{"compound": "MgCdZn6S8", "space_group": "P-42m", "system": "neutral Zn-on-S antisite (next to 1 Mg and 3 Zn), 32-atom cell, from the pure elements", "method": "PBEsol", "defect formation energy [eV]": 4.79}
{"compound": "MgIn2Se4", "space_group": "P-42m", "system": "neutral In vacancy, 28-atom cell, from the pure elements", "method": "PET-OMat-S (machine-learned potential)", "defect formation energy [eV]": 3.16}
{"compound": "Hf₂ScTiZr₄", "space_group": "P4/mmm, No. 123", "system": "neutral Sc-on-Hf antisite defect (Sc_Hf) (next to 4 Ti and 8 Zr), 32-atom simulation cell, with respect to the elemental phases", "method": "PET-MAD-S 1.6 (machine-learned potential)", "defect formation energy [eV]": 0.05}
{"compound": "CoGe₂Nb", "space_group": "P4/nmm, No. 129", "system": "neutral Nb vacancy (V_Nb), 32-atom simulation cell, with respect to the elemental phases", "method": "SevenNet-l3i5 (machine-learned potential)", "defect formation energy [eV]": 2.30}
{"compound": "CN₇Zr₈", "space_group": "P4/mmm, No. 123", "system": "neutral N vacancy (V_N) (site 4 of 4), 32-atom simulation cell, with respect to the elemental phases", "method": "PET-MAD-S 1.6 (machine-learned potential)", "defect formation energy [eV]": 2.98}
{"compound": "Mo₃Te₈Ti", "space_group": "Cm, No. 8", "system": "neutral Ti-on-Mo antisite defect (Ti_Mo) (site 2 of 2), 24-atom simulation cell, with respect to the elemental phases", "method": "HSE06", "remark": "doubtful: it includes the strain energy of another functional's geometry", "defect formation energy [eV]": -1.15}
{"compound": "Hf2TaIr", "space_group": "P4/mmm", "system": "neutral Ta-on-Ir antisite, 32-atom cell, from the pure elements", "method": "MACE-MPA-0 (machine-learned potential)", "defect formation energy [eV]": 2.54}
{"compound": "Nb3Mn8Ir", "space_group": "P3m1", "system": "neutral Nb vacancy (next to 1 Ir, 12 Mn and 3 Nb), 36-atom cell, from the pure elements", "method": "HSE06", "remark": "doubtful: it includes the strain energy of another functional's geometry", "defect formation energy [eV]": 3.34}